Cs3Ni2I7 in I4/mmm, transition: Néel
functional: r2SCAN+U fit to orders
molecular-field Néel point (fit to ordered spin states): 430 K
Weiss constant from a fit to ordered spin states: -583 K
magnon bandwidth from energy mapping: 109 meV
spin-wave speed c from a spin model fitted to the energies of magnetic orderings: 63.2 km/s

triclinic C4H2S4 in P1
functional: HSE06
calculated direct band gap: 1.49 eV

monoclinic AgNiO2 in C2/m
functional: r²SCAN
magnetic moment per atom: 0.25 μ_B/atom

orthorhombic CsPdGaSe3 in Cmcm
functional: r2SCAN+rVV10
magnetic moment per atom: 0.00 μ_B/atom